DFT results

fluorite-type cobalt disilicide(110) surface, slab thickness = 7.5 Å | r2SCAN | surface energy σ: 1.94 J m-2
α-MnTe (space group P63/mmc), (11-20) surface, 6.3 Å film | PBE (remark: not the ground state) | surface energy σ: 0.46 J m-2